According to r2SCAN, hydrogen at the nitrogen position in w-aluminium nitride (charge -1, 1 unpaired electron, H relaxed off the site, like an interstitial beside a vacancy) has a distance from H to Al (the 5th nearest Al among the neighbors of H and of its starting site) of 2.45 Å, a stretching force constant between H and Al (the 5th nearest Al among the neighbors of H and of its starting site) of -1.1 eV/Å², a distance from H to N (the 4th nearest N among the neighbors of H and of its starting site) of 2.48 Å, a stretching force constant between H and N (the 4th nearest N among the neighbors of H and of its starting site) of 2.4 eV/Å², a distance from H to Al (the 6th nearest Al among the neighbors of H and of its starting site) of 3.15 Å and a stretching force constant between H and Al (the 6th nearest Al among the neighbors of H and of its starting site) of 0.0 eV/Å².